DFT results

Formula & Symmetry & Theory & Result \\
\hline
tetragonal ordered AgSe$_{0.5}$S$_{0.5}$ & P$\bar{4}$m2 & r2SCAN+rVV10 & crystal density 5.77 g cm⁻³; formation energy ΔE$_{cp}$ relative to the most competing phases 238 meV per atom; E$_{coh}$ 2.90 eV per atom; N(E$_F$) 0.83 per eV per atom \\
cubic Fe$_2$VGe & Fm$\bar{3}$m & r2SCAN & net spin moment 0.0 μB per atom \\